Simulation summary

crystal  space group  system  functional  result
O6RuTa2  P42/mnm, No. 136  -  r²SCAN  mass density 8.95 g/cm3; cohesive energy per atom 6.85 eV atom⁻¹
ordered Ga0.5Al0.5N  P-4m2, No. 115  -  HSE  enthalpy of formation -1.01 eV atom⁻¹
BaIrAl2  Cmcm  -  r²SCAN  mean atomic volume 24.0 Å3/atom
Li11O16P4  P21/m, No. 11  -  r²SCAN  enthalpy of formation -2.50 eV atom⁻¹
AgCuSiSrTe4  I-4, No. 82  -  DD-RSH-CAM with spin-orbit coupling  calculated energy by which the lowest direct gap exceeds the band gap with the DD-RSH-CAM functional 0.00 eV
Ho2ScHfRe6Ir2  P3m1  (01-13) surface  r²SCAN  surface formation energy 2.62 J/m2
AlBeCuO3  R-3m, No. 166  -  r²SCAN  clamped-ion permittivity ε∞ computed with the r2SCAN functional 4.74
HfMgN4W  P4122, No. 91  -  r²SCAN  calculated band gap 1.84 eV
AuO6TaW  C2221, No. 20  -  r2SCAN+U  enthalpy of formation -2.18 eV atom⁻¹
Cu4Ga2GeS8Zn  P-42m, No. 111  -  r2SCAN+rVV10  magnetization M 0.00 μB per atom
NiPd2Te2  P321  (10-11) surface, no spin  r²SCAN  electron work function 4.65 eV
(0 1 0)-oriented ordered WSe1.5S0.5 surface  Cm, No. 8  -  r²SCAN  surface formation energy 1.28 J/m2
BSe  Cmc21, No. 36  -  r2SCAN+D4  energy barrier for interlayer sliding 0.78 meV/Å^2; energy barrier for interlayer sliding at the more resistant gap if two exist 0.78 meV/Å^2
NiO7TcV  P-3, No. 147  -  r2SCAN+U+rVV10  shear modulus μ 40 GPa; elastic modulus (E) 98 GPa
Al2As4KS10Tl  P1, No. 1  -  HSE  calculated band gap including spin-orbit coupling 2.61 eV
Ca15O48Ru2Ti15  P1, No. 1  -  r²SCAN  highest magnetic moment on any atom 2.68 μ_B; Js 0.00 T; energetic preference for ferromagnetism over the lowest-lying alternative ordering -2 meV per magnetic atom